Computed values

gaseous ScCl2(NMe3), name: dichloro(trimethylamine)scandium / ωB97M-V//ωB97X-D3(BJ) (remark: not checked against measurements; a ground state's spin is unsure) / adiabatic electron affinity (AEA) 0.15 eV
gaseous W(CO)5, name: pentacarbonyltungsten / r2SCAN-D4//ωB97X-D3(BJ) / adiabatic electron affinity (AEA) 2.39 eV
gaseous SiCpF3, name: (cyclopentadienyl)trifluorosilane / CCSD(T)//ωB97X-D3(BJ) (remark: not checked against measurements; the ion is at best metastable) / adiabatic electron affinity (AEA) -0.39 eV / VDE of the anion 2.02 eV
gaseous NiMe2(tmeda), name: dimethyl(tetramethylethylenediamine)nickel / B2GP-PLYP-D3(BJ)//ωB97X-D3(BJ) (remark: not checked against measurements) / adiabatic EA (anion relaxes to weakly associated fragments) 0.07 eV / vertical detachment energy (VDE) of the anion as a loosely bound fragment complex 2.25 eV
gaseous SeMe(tBu), name: (tert-butyl)(methyl)selenium / B2GP-PLYP-D3(BJ)//ωB97X-D3(BJ) (remark: not checked against measurements; the ion is at best metastable) / adiabatic EA (anion relaxes to weakly associated fragments) -0.53 eV / vertical detachment energy (VDE) of the anion as a loosely bound fragment complex 1.91 eV
gaseous CoCp(NH3), name: ammine(cyclopentadienyl)cobalt / CCSD(T)//ωB97X-D3(BJ) (remark: not checked against measurements; a structure keeps a stray imaginary mode; the ion is at best metastable; a dipole-bound anion wouldn't show in this basis) / adiabatic EA (anion relaxes to weakly associated fragments) -0.60 eV
gaseous Nb(CF3)Cl3, name: trichloro(trifluoromethyl)niobium / ωB97M-V//ωB97X-D3(BJ) (remark: not checked against measurements) / adiabatic electron affinity (AEA) 3.01 eV
gaseous Mn(SiH3)(CO)4, name: tetracarbonyl(silyl)manganese / ωB97M-V//ωB97X-D3(BJ) (remark: not checked against measurements; far from the other functionals) / adiabatic electron affinity (AEA) 2.34 eV
gaseous SeMePh, name: methyl(phenyl)selenium / CCSD(T)//ωB97X-D3(BJ) (remark: not checked against measurements; the ion is at best metastable) / adiabatic EA (anion relaxes to weakly associated fragments) -0.14 eV / vertical detachment energy (VDE) of the anion as a loosely bound fragment complex 2.37 eV